LAK run on B1 Ni6 Si2 in P-62m, hexagonal, r2SCAN lattice parameters and atomic positions finished: ballistic conductance per area (across the (0001) plane) = 0.853 ×10¹⁵ S/m², ballistic conductance per area (across the (10-10) plane) = 0.520 ×10¹⁵ S/m², ballistic conductance per area (across the (11-20) plane) = 0.537 ×10¹⁵ S/m², ballistic conductance per area (across the (10-11) plane) = 0.785 ×10¹⁵ S/m²
DFT (r2SCAN) run on Ge1 Rh1 in Pnma, orthorhombic, after r2SCAN structural relaxation, unit cell with b < a < c finished: ballistic conductance per area (across the (001) plane) = 0.441 ×10¹⁵ S/m², ballistic conductance per area (across the (100) plane) = 0.312 ×10¹⁵ S/m², ballistic conductance per area (across the (010) plane) = 0.775 ×10¹⁵ S/m², ballistic conductance per area (across the (110) plane) = 0.690 ×10¹⁵ S/m², ballistic conductance per area (across the (101) plane) = 0.359 ×10¹⁵ S/m², ballistic conductance per area (across the (011) plane) = 0.715 ×10¹⁵ S/m²
DFT-PBEsol run on Al1 Mg1 Y1 in P-62m, hexagonal, r2SCAN lattice parameters and atomic positions finished: ballistic conductance per area (across the (0001) plane) = 0.151 ×10¹⁵ S/m², ballistic conductance per area (across the (10-10) plane) = 0.0914 ×10¹⁵ S/m², ballistic conductance per area (across the (11-20) plane) = 0.0890 ×10¹⁵ S/m², ballistic conductance per area (across the (10-11) plane) = 0.136 ×10¹⁵ S/m²
hybrid DFT (HSE06) run on YNiGe in Pnma, r2SCAN structure, axes b < a < c finished: ballistic conductance per area (across the (001) plane) = 0.376 ×10¹⁵ S/m², ballistic conductance per area (across the (100) plane) = 0.425 ×10¹⁵ S/m², ballistic conductance per area (across the (010) plane) = 0.589 ×10¹⁵ S/m², ballistic conductance per area (across the (110) plane) = 0.547 ×10¹⁵ S/m², ballistic conductance per area (across the (101) plane) = 0.408 ×10¹⁵ S/m², ballistic conductance per area (across the (011) plane) = 0.553 ×10¹⁵ S/m²
r2SCAN+SOC run on Be2 Ca1 Ge2 in P4/nmm, tetragonal, r2SCAN lattice parameters and atomic positions finished: ballistic conductance per area (across the (001) plane) = 0.106 ×10¹⁵ S/m², ballistic conductance per area (across the (100) plane) = 0.461 ×10¹⁵ S/m², ballistic conductance per area (across the (110) plane) = 0.410 ×10¹⁵ S/m², ballistic conductance per area (across the (101) plane) = 0.428 ×10¹⁵ S/m², ballistic conductance per area (across the (111) plane) = 0.396 ×10¹⁵ S/m²
DFT-PBEsol run on La1 Nb2 O7 Rb2 in Cmcm, orthorhombic, structure relaxed with r2SCAN, axes chosen so that a > b > c finished: ballistic conductance per area (across the (111) plane) = 0.187 ×10¹⁵ S/m²
DFT-PBEsol run on Lu1 Ni1 P1 in P6₃/mmc, hexagonal, r2SCAN lattice parameters and atomic positions finished: ballistic conductance per area (across the (0001) plane) = 0.440 ×10¹⁵ S/m², ballistic conductance per area (across the (10-10) plane) = 0.457 ×10¹⁵ S/m², ballistic conductance per area (across the (11-20) plane) = 0.455 ×10¹⁵ S/m², ballistic conductance per area (across the (10-11) plane) = 0.457 ×10¹⁵ S/m²
DFT-PBEsol run on Rh1 Ti2 in I4/mmm, tetragonal, r2SCAN lattice parameters and atomic positions finished: ballistic conductance per area (across the (001) plane) = 0.423 ×10¹⁵ S/m², ballistic conductance per area (across the (100) plane) = 0.593 ×10¹⁵ S/m², ballistic conductance per area (across the (110) plane) = 0.519 ×10¹⁵ S/m², ballistic conductance per area (across the (101) plane) = 0.573 ×10¹⁵ S/m², ballistic conductance per area (across the (111) plane) = 0.523 ×10¹⁵ S/m²
DFT-PBEsol run on CsCl-type LaAg, r2SCAN lattice parameters and atomic positions (remark: the lattice has imaginary phonons at 295 K in one or more functionals) finished: ballistic conductance per area (across the (001) plane) = 0.643 ×10¹⁵ S/m², ballistic conductance per area (across the (110) plane) = 0.687 ×10¹⁵ S/m², ballistic conductance per area (across the (111) plane) = 0.712 ×10¹⁵ S/m²
DFT-PBEsol run on MnP-type PdSn, after r2SCAN structural relaxation, unit cell with b < a < c finished: ballistic conductance per area (across the (111) plane) = 0.470 ×10¹⁵ S/m²
DFT-PBEsol run on L12 VIr₃, r2SCAN lattice parameters and atomic positions finished: ballistic conductance per area (across the (001) plane) = 0.740 ×10¹⁵ S/m², ballistic conductance per area (across the (110) plane) = 0.714 ×10¹⁵ S/m², ballistic conductance per area (across the (111) plane) = 0.729 ×10¹⁵ S/m²
DFT (r2SCAN) run on Li1 Ru1 Sn4 in I4/mcm, tetragonal, r2SCAN lattice parameters and atomic positions finished: ballistic conductance per area (across the (001) plane) = 0.462 ×10¹⁵ S/m², ballistic conductance per area (across the (100) plane) = 0.283 ×10¹⁵ S/m², ballistic conductance per area (across the (110) plane) = 0.276 ×10¹⁵ S/m², ballistic conductance per area (across the (101) plane) = 0.364 ×10¹⁵ S/m², ballistic conductance per area (across the (111) plane) = 0.334 ×10¹⁵ S/m²